{"formula": "Zr-Rh-Au compound Zr6Rh5Au", "sg": "Immm, No. 71", "xc": "r2SCAN", "position of the reflectivity dip [nm]": 490, "R_min at the reflectivity dip [%]": 33}
{"formula": "Mg(ClO4)2·2H2O", "sg": "C2/m, No. 12", "xc": "r2SCAN+rVV10", "principal EFG component Vzz at the Mg site [×10²¹ V/m²]": -1.69, "asymmetry parameter η of the Mg EFG tensor": 0.01, "magnitude of the Mg quadrupole coupling constant [MHz]": 8.11, "frequency of the uppermost Mg NQR line [MHz]": 2.43, "principal EFG component Vzz at the H site [×10²¹ V/m²]": 4.16, "asymmetry parameter η of the H EFG tensor": 0.13}
{"formula": "Bi3Te2Se2", "sg": "C2/m, No. 12", "xc": "r2SCAN+rVV10", "absorption cross section per unit volume of a small sphere in water from 400 to 700 nm [μm²/μm³]": 9.4, "absorption cross section per unit volume of a small sphere in water from 700 to 1350 nm [μm²/μm³]": 3.0}
{"formula": "Tl2FeRhO6 (thallium iron rhodium oxide)", "sg": "R3, No. 146", "xc": "r2SCAN+U", "volume per atom [A^3/atom]": 11.7}
{"formula": "RbBiSeS", "sg": "R3m, No. 160", "xc": "r2SCAN+rVV10", "ab-plane hole mass [mₑ]": 0.99, "mh* (∥ c) [mₑ]": 6.3}
{"formula": "Y2InSe (yttrium indium selenide)", "sg": "Cmcm, No. 63", "xc": "r2SCAN+rVV10", "bulk resistivity times mean free path along the axis where the product is largest [×10⁻¹⁶ Ω m²]": 34.9}
{"formula": "Co2SnP (cobalt tin phosphide)", "sg": "Pmmn, No. 59", "xc": "r2SCAN", "3p-projected electron count per P site in the occupied bands": 3.6, "P 3p-band center vs. EF (occupied states) [eV]": -5.39}
{"formula": "CsThS2F", "sg": "P21/m, No. 11", "xc": "r2SCAN+rVV10", "5p-projected electron count per Cs site in the occupied bands": 6.0, "mean energy of the filled cesium 5p states measured from the valence band edge [eV]": -6.82, "6d-projected electron count per Th site in the occupied bands": 2.0, "mean energy of the filled thorium 6d states measured from the valence band edge [eV]": -2.87, "5f-projected electron count per Th site in the occupied bands": 0.6, "mean energy of the filled thorium 5f states measured from the valence band edge [eV]": -1.18}
{"formula": "Pd-Au-Bi compound Pd4Au5Bi", "sg": "C2/m, No. 12", "xc": "r2SCAN", "partial DOS of Pd 4d states at EF per eV and Pd atom": 0.27, "partial DOS of Au 5d states at EF per eV and Au atom": 0.094, "partial DOS of Bi 6s states at EF per eV and Bi atom": 0.062, "partial DOS of Bi 6p states at EF per eV and Bi atom": 0.45}
{"formula": "TlBi3O4Br2", "sg": "Amm2, No. 38", "xc": "r2SCAN", "shortest Bi–O distance [Å]": 2.20, "shortest Tl–O distance [Å]": 2.71, "shortest Bi–Br distance [Å]": 3.34, "shortest Tl–Br distance [Å]": 3.41}
{"formula": "Sc-Fe-Pd compound ScFe2Pd8", "sg": "C2/m, No. 12", "xc": "r2SCAN", "mean Sc Bader volume [Å3]": 9.8, "mean Fe Bader volume [Å3]": 10.8, "mean Pd Bader volume [Å3]": 16.5}
{"formula": "Cs2AgVSe4 (cesium silver vanadium selenide)", "sg": "Fddd, No. 70", "xc": "r2SCAN+rVV10", "ΔEf [eV/atom]": -1.05}
{"formula": "C12H14ClN4O7Re", "sg": "P-1, No. 2", "xc": "r2SCAN+rVV10", "mean Re Bader volume [Å3]": 13.6, "mean C Bader volume [Å3]": 9.6, "mean O Bader volume [Å3]": 18.2, "mean N Bader volume [Å3]": 13.6, "mean H Bader volume [Å3]": 5.7, "mean Cl Bader volume [Å3]": 5.5}
{"formula": "Ba2MgPt4Sb3 (barium magnesium platinum antimonide)", "sg": "P-4m2, No. 115", "xc": "r2SCAN", "volume per atom [A^3/atom]": 23.8}
{"formula": "C9H7NS2", "sg": "P21/c, No. 14", "xc": "r2SCAN+rVV10", "shortest H–N distance [Å]": 1.03, "shortest C–H distance [Å]": 1.08, "shortest C–N distance [Å]": 1.35, "shortest C–C distance [Å]": 1.36, "shortest C–S distance [Å]": 1.68}
{"formula": "BaPtGe (barium platinum germanide)", "sg": "P213, No. 198", "xc": "r2SCAN", "CIE 1976 lightness": 72, "a* coordinate in CIELAB color space": 0.00, "CIELAB b* (+ yellow, − blue)": -2, "CIELAB chroma C*": 2}